Simulation summary

Q: What does DFT (LDA) give for an antiparallel bilayer of WSe2 sliding from AbA BaB to AbA CbC stacking (registry given bottom first, anions in caps) (remark: not checked against measurements)?
A: The lattice const. (fixed to the 1L value) is 3.252 Å, the energy barrier along the sliding pathway from the AbA BaB-stacked structure is 39.17 meV per unit cell, the sliding barrier per area (initial stacking AbA BaB) is 4.275 meV/Å^2, the sliding barrier height (initial stacking AbA CbC) is 1.71 meV per unit cell and the peak shear stress between the layers on leaving the AbA BaB registry is 832 MPa.

Q: What does optB86b-vdW give for WS2 (5 ML, layer sequence AbA BcB AbA BcB AbA) (registry given bottom first, anions in caps) (remark: not checked against measurements)?
A: The lattice const. (fixed to the 1L value) is 3.168 Å, the interlayer binding energy per interface is 25.10 meV/Å^2, the Δφ (electrostatic potential in vacuum, above minus below) is 0.0 mV and the out-of-plane dipole moment per unit area P_2D (positive upward) is 0.000 pC/m.

Task: estimate the rev-vdW-DF2 result for a 5-layer stack of BN in Ab Ba Ab Ba Ab stacking (registry given bottom first, anions in caps) (remark: not checked against measurements).
Answer: lattice const. (fixed to the 1L value) 2.509 Å, interlayer binding energy per interface 21.18 meV/Å^2, Δφ (electrostatic potential in vacuum, above minus below) 0.0 mV and out-of-plane dipole moment per unit area P_2D (positive upward) 0.000 pC/m

Task: estimate the DFT (LDA) result for a 5-layer stack of MoS2 in AbA BcB CbC AcA CbC stacking (registry given bottom first, anions in caps) (remark: not checked against measurements).
Answer: lattice const. (fixed to the 1L value) 3.120 Å, Δφ (electrostatic potential in vacuum, above minus below) -84.4 mV and out-of-plane dipole moment per unit area P_2D (positive upward) -0.747 pC/m